DFT results

At the r2SCAN meta-GGA level, the indium tin telluride In2SnTe (I-42d, no. 122) shows a calculated Kane energy at the minimum direct band gap of 14.28 eV.

At the r2SCAN meta-GGA level, a (100) slab of tungsten aluminum boride W2AlB2 (P4/mbm, no. 127) shows an E_surf of 2.75 J/m².

At the r2SCAN meta-GGA level, the copper magnesium gallium sulfide CuMg2GaS4 (I-42m, no. 121) shows a B0 of 70 GPa.

According to r2SCAN meta-GGA, the lanthanum zinc chloride La3ZnCl3 (I4132, no. 214) has a ratio of the second-largest to the largest principal plasma energy of 1, a solar absorptivity of a planar surface of 65 %, a daylight transmittance at a film thickness of 10 nm of 67 %, a plasmonic FOM (−Re ε/Im ε) at 633 nm of 0.00, a reflectance R at λ = 633 nm of 26 % and a 633 nm reflectivity contrast between light polarizations of 0 points.

According to GGA-PBEsol, In3AgP2Te2 (P-4m2, no. 115) (temperature: 300) (remark: without scattering by electrons) has a maximum directional κ_lat at T = 300 K from the phonon BTE with PBEsol force constants of 3.36 W/m·K, an average lattice thermal conductivity of the isotopically pure crystal at 300 K (BTE, PBEsol) of 2.80 W/m·K, a lattice thermal conductivity along the a axis at 300 K from the Boltzmann transport equation with the PBEsol functional of 3.36 W/m·K, a lattice thermal conductivity along the b axis at 300 K from the Boltzmann transport equation with PBEsol of 3.36 W/m·K and a phonon contribution to the thermal conductivity along c at 300 K (Peierls–Boltzmann equation, GGA-PBEsol) of 1.63 W/m·K.

At the r2SCAN meta-GGA level, BeAg2GeS4 (I-4, no. 82) shows a net magnetization of 0.00 μB/atom.

According to r2SCAN meta-GGA, In4HgP4S (R3m, no. 160) has a V/N of 25.8 Å³/atom.

At the an optimally tuned hybrid (PBE-based) level, the magnesium molybdenum nitride Mg3MoN4 (Pmn21, no. 31) shows a tuned amount of Fock exchange in the short range of 18.1 % and a Wannier function spread (tuning orbital) of 1.67 Å².

According to r2SCAN meta-GGA, the cobalt manganese germanide Co2MnGe (Fm-3m, no. 225) has a V/N of 11.5 Å³/atom.

At the the bands' velocities (r2SCAN, with PBEsol's spin-orbit correction) level, intermetallic Ca2YAu3 (Cmmm, no. 65) shows a plasma frequency (r2SCAN, with any SOC correction) of 4.83 eV.

At the Ziman's formula (on r2SCAN's electron-phonon coupling, with PBEsol's spin-orbit correction) level, Sc6Sb5Te (P4/mmm) (spin-orbit: if heavy) shows a r2SCAN phonon-limited temperature coefficient of resistivity α at 300 K with any correction for spin-orbit coupling of 0.367 % per K.

At the r2SCAN meta-GGA level, intermetallic Li2LaGa4 (R-3m, no. 166) shows a London magnetic penetration depth of the defect-free crystal (r2SCAN plus any SOC correction) of 59 nm, a r2SCAN superconducting coherence length in the clean limit, including any spin-orbit correction of 7584 nm, a λep⟨(ħω)²⟩ of 89.4 meV² and a logarithmic moment ω_log of the Eliashberg spectral function at the r2SCAN level, after any spin-orbit correction of 11.0 meV.

At the HSE06 hybrid DFT level, α-MnMoO4 (C2/m) shows a calculated lowest direct bandgap of 3.81 eV, a density of 4.12 g cm⁻³ and a ΔE vs. competing phases of -101 meV atom⁻¹. As measured, MnMoO4 (C2/m) has a density of 4.05 g/cm³ (monoclinic, 298 K).

According to r2SCAN, of the electrons alone, at long wavelengths, the potassium sodium gallium sulfide KNa2GaS3 (P21/c, no. 14) has an optical anisotropy Δn of 0.046 and a RI of 1.878.

According to r2SCAN meta-GGA, AlZnON (Pna21, no. 33) has a formation energy of -1.70 eV per atom.

According to HSE06+D3, the strontium bismuth telluride SrBi2Te4 (R-3m, no. 166) has a highest Γ-point phonon frequency without LO–TO splitting (HSE06) of 157 1/cm, a HSE06 Raman efficiency of the most intense line above 50 cm⁻¹ of 92144.8 10⁻⁹ per cm and steradian, a fraction of the total integrated Raman intensity in the strongest peak (HSE06) of 43 % and a HSE06-calculated total Raman efficiency S_tot for shifts above 50 cm⁻¹ without LO lines of 213014 10⁻⁹ per cm and steradian.